DFT results

Formula  Space group  System  Method  Remark  Result
tetragonal Ta₃NbV₂C₆  P4mm  -  DFT (r2SCAN)  -  density of states within about 0.4 eV of the Fermi level 0.440 states/eV per atom
hexagonal WAl₅  P6₃22  Ba atom occupying a W lattice site (BaW), substitution level 1/8  DFT (r2SCAN)  -  density of states within about 0.4 eV of the Fermi level 0.309 states/eV per atom
orthorhombic SrLaNiO₄  Cmcm  Y atom occupying a La lattice site (YLa), substitution level 1/4  HISS  doubtful: the cell isn't fully relaxed  density of states within about 0.4 eV of the Fermi level 0.000 states/eV per atom; net spin moment of the cell 4 μB; largest spin moment on one atom 1.678 μB
Mg3Y3IrCuZn  P3  -  AM05  -  density of states within about 0.4 eV of the Fermi level 0.785 states/eV per atom
cubic NbCo₄Al  F4̄3m  Zn atom occupying an Al lattice site (ZnAl), substitution level 1/4  MS0  -  density of states within about 0.4 eV of the Fermi level 0.515 states/eV per atom; spin polarisation near the Fermi level 15.02 %; net spin moment of the cell 15.18 μB; largest spin moment on one atom 1.057 μB
orthorhombic Ru₆Al₅P  Immm  neutral missing Ru atom (VRu) (next to 7 Al, 1 P and 6 Ru), supercell size: 24 atoms  hybrid DFT (HSE06)  -  density of states within about 0.4 eV of the Fermi level 0.259 states/eV per atom
GdNiO3  R-3c  -  PBEsol+U  -  density of states within about 0.4 eV of the Fermi level 0.337 states/eV per atom; spin polarisation near the Fermi level -8.83 %; largest spin moment on one atom 6.855 μB
rhombohedral Mg₅Zn  R32  Hg atom occupying a Zn lattice site (HgZn), substitution level 1/8  WC  doubtful  density of states within about 0.4 eV of the Fermi level 0.323 states/eV per atom
trigonal Hf₃AlCN  P3̄m1  Si atom occupying a C lattice site (SiC), substitution level 1/8  SG4  doubtful: the average over energy may be far from the value at the Fermi level itself, and can even change the other way  density of states within about 0.4 eV of the Fermi level 0.360 states/eV per atom
tetragonal Cd₇ZnO₈  P4/mmm  Cu atom occupying a Cd lattice site (CuCd) (site 3 of 4), substitution level 1/14  optPBE-vdW  doubtful: the average over energy may be far from the value at the Fermi level itself, and can even change the other way  density of states within about 0.4 eV of the Fermi level 0.095 states/eV per atom
A15 Ta₃Au  -  -  hybrid DFT (HSE06)  -  density of states within about 0.4 eV of the Fermi level 0.906 states/eV per atom
hexagonal Mg₁₀Zn₃Ga₃  P6̄2m  -  TASK  -  density of states within about 0.4 eV of the Fermi level 0.306 states/eV per atom
trigonal Sr₃RhIn₃Sn₂  P31m  -  DFT (r2SCAN)  doubtful: the average over energy may be far from the value at the Fermi level itself, and can even change the other way  density of states within about 0.4 eV of the Fermi level 0.501 states/eV per atom
Sc4Pd2CuIn  R-3m  neutral Sc-on-Cu antisite, 32-atom cell  TM  -  density of states within about 0.4 eV of the Fermi level 0.890 states/eV per atom
tetragonal MgNi₉Ge₂  P4/mmm  -  DFT (r2SCAN)  -  density of states within about 0.4 eV of the Fermi level 0.628 states/eV per atom; spin polarisation near the Fermi level -42.11 %; largest spin moment on one atom 0.499 μB
A15 Ta₃Sn  -  As atom occupying a Sn lattice site (AsSn), substitution level 1/8  DFT (r2SCAN)  -  density of states within about 0.4 eV of the Fermi level 0.862 states/eV per atom
orthorhombic YPdGa₂  Cmcm  Cd atom occupying a Ga lattice site (CdGa), substitution level 1/16  HSE03  -  density of states within about 0.4 eV of the Fermi level 0.386 states/eV per atom
Sc8Te  P-62m  -  r²SCAN+D3(BJ)-ATM+SOC  -  density of states within about 0.4 eV of the Fermi level 1.036 states/eV per atom
trigonal TiCoSi  P31m  Rh atom occupying a Si lattice site (RhSi) (next to 6 Co and 3 Ti), substitution level 1/9  r²SCAN+rVV10+SOC  -  density of states within about 0.4 eV of the Fermi level 0.653 states/eV per atom
Fe5Co3B4  Amm2  Mn substituting for Fe (next to 4 B, 5 Co and 6 Fe), 1 in 15  DFT-PBEsol  -  density of states within about 0.4 eV of the Fermi level 0.859 states/eV per atom; spin polarisation near the Fermi level -18.63 %; net spin moment of the cell 33.06 μB; largest spin moment on one atom 1.837 μB
hexagonal YPd₆Ga₄  P6̄m2  neutral missing Ga atom (VGa) (9-fold site), supercell size: 33 atoms  DFT (r2SCAN)  -  density of states within about 0.4 eV of the Fermi level 0.381 states/eV per atom
monoclinic TaPt₂SSe₅  Cm  neutral missing Se atom (VSe) (site 1 of 5), supercell size: 36 atoms  rVV10  doubtful: the average over energy may be far from the value at the Fermi level itself, and can even change the other way  density of states within about 0.4 eV of the Fermi level 0.347 states/eV per atom
trigonal Mn₂Fe₅Co  P3m1  -  hybrid DFT (HSE06)  -  density of states within about 0.4 eV of the Fermi level 0.709 states/eV per atom
tetragonal Nb₃Au₂  I4/mmm  As atom occupying an Au lattice site (AsAu), substitution level 1/10  DFT (r2SCAN)  -  density of states within about 0.4 eV of the Fermi level 0.575 states/eV per atom